Simulation summary

At the r2SCAN level, RhLi2NaCl6 in R3 shows a m*_DOS (electrons) of 13 m₀, an effective density of states in the conduction band at room temperature of 1.2e+21 cm⁻³, an E_CB2 − E_CB1 of 0.02 eV, a hole effective mass of 3.6 m₀, a valence band DOS mass of 12 m₀ and an effective valence band density of states (300 K) of 1.1e+21 cm⁻³.

According to r2SCAN, Sn2ScRbF8 in P-1 has a m*_DOS (electrons) of 1.0 m₀, an effective density of states in the conduction band at room temperature of 2.5e+19 cm⁻³, an E_CB2 − E_CB1 of 1.05 eV, a hole effective mass of 1.4 m₀, a valence band DOS mass of 1.8 m₀ and an effective valence band density of states (300 K) of 6e+19 cm⁻³.